DFT results

Crystal & Functional & d$_{min}$ (film–substrate) [angstrom] & Interface dipole Δ [eV] \\
\hline
tetragonal Gd$_{2}$BiO$_{2}$(103)/monoclinic CaGa$_{4}$O$_{7}$(100) & r2SCAN+rVV10 & 1.90 & -0.98 \\